Simulation summary

formula  space group  case  method  cell volume per atom [Å³ per atom]
orthorhombic MgZnO₂  Pmn2₁  uniaxial strain ε = -0.8% along [001]  PBEsol  12